Simulation summary

Crystal, Symmetry, Theory, Remark, Result, observed
columbite-type tin dioxide, -, r2SCANh, -, net magnetic moment μ 0.00 μB per atom, -
α-lithium oxide, -, r2SCAN+rVV10, -, net magnetic moment μ 0.00 μB per atom, -
tetragonal In4Au3K, "P4/mmm, tetragonal", a learned potential, -, "relative energy of the lowest competing CSP structure (this crystal = 0, both MLIP-relaxed) -17 meV/atom", -
orthorhombic Ga6Mn2Hf3, "Pmmn, orthorhombic", r²SCAN, -, heat of formation -0.46 eV per atom, -
(112) tetragonal Mo2PrSi2C surface, "P4/mmm, tetragonal", r²SCAN, -, work function Φ 3.96 eV, -
tetragonal ZnSrPF, "P4/nmm, tetragonal", r²SCAN, -, "lattice thermal conductivity along the most conductive direction at 300 K (BTE, r2SCAN) 6.75 W/(m K); increase in κL from natural abundance to isotopically pure at 300 K in r2SCAN 1.33 %", -
orthorhombic Ho2SeS2, "Fddd, orthorhombic", HSE, 4f levels left out, calculated lowest direct bandgap 2.31 eV, -
rhombohedral YTlS2, "R-3m, rhombohedral", G₀W₀@r2SCAN (with r2SCAN's spin-orbit coupling added), -, "calculated direct bandgap Eg,dir (G0W0 with SOC) 3.81 eV; calculated G0W0+SOC direct–fundamental gap difference 1.40 eV", -
cubic SnTi3N, "Pm-3m, cubic", r²SCAN, -, largest atomic magnetic moment 0.58 Bohr magnetons; saturation magnetization 0.45 T; absolute value of the spin polarization at EF 30 %; energy of the lowest non-ferromagnetic order relative to the ferromagnetic state 14 meV per magnetic atom, -
monoclinic CuBa2TeO6, "C2/m, monoclinic", r2SCAN+U, -, net magnetic moment μ 0.00 μB per atom, -
PbSb2O6-type calcium metaantimonate, -, r2SCAN+rVV10, -, "lattice thermal conductivity along the most conductive direction at 300 K (BTE, r2SCAN) 17.35 W/(m K); increase in lattice thermal conductivity on isotopic purification at 300 K (dispersion-corrected r2SCAN) 1.2 %", -
trigonal tellurium, "P3_121, trigonal", "r2SCAN+rVV10, Reuss's bound at 300 K", -, Reuss bulk modulus at 300 K from dispersion-corrected r2SCAN 17.4 GPa, bulk modulus = 23 GPa (298 K)